| Formula | Case | Functional | Remark | Result |
|---|---|---|---|---|
| reaction Ti(C6H6)2(g) + 3/2 [AlI3]2(g) + 9/2 H2(g) → Al3Ti(s) + 2 C6H6(g) + 9 HI(g) | - | r2SCAN+rVV10//rev-vdW-DF2 | this method missed its lab check, putting depositions too far uphill | E_elec(products) − E_elec(reactants) 8.68 eV; free energy of reaction, ΔGr, at 200 °C and a partial pressure of 1 bar for each gas 5.62 eV; free energy of reaction, ΔGr, at 300 °C and a partial pressure of 1 bar for each gas 5.04 eV; free energy of reaction, ΔGr, at 400 °C and a partial pressure of 1 bar for each gas 4.48 eV |
| near-interface Si dangling bond with three O neighbours in SiO2 on the polar 4H-SiC surfaces | 4.6 Å into the amorphous SiO2 from interface 1, the Si face, (0001), of 4H-SiC against SiO2, total charge 0, reaction: Si-F + H2O → Si-OH + HF | RPBE | one path at one site in one model; not checked against measurements | relative energy of the initial configuration (zero: neutral passivated defect alone + gaseous H2O) 0.39 eV; E_final − [E(isolated neutral passivated site) + E(H2O, gas)] 0.59 eV |
| Sn(OMe)4 adsorbed on hydroxylated α-Al2O3(0001), with 15.3 bridging OH per nm² | coverage 0.73 per nm², intact | rev-vdW-DF2//r2SCAN+rVV10 | not checked against measurements | E_ads (negative for stable adsorption) -1.83 eV |
| O interstitial at the Σ5 (310)[001] symmetric tilt GB of CsCl-structured RuAl | 3.55 solute atoms per nm² | PBEsol + Landauer transport | the same calculation in r2SCAN missed its lab check on pure metals' clean boundaries | excess specific resistance relative to the clean boundary 0.41 fΩ m²; resistance–area product (RA) 2.64 fΩ m²; mean electron reflection probability 77.6 %; Landauer–Büttiker conductance per unit area 0.2935 ×10¹⁵ S/m² |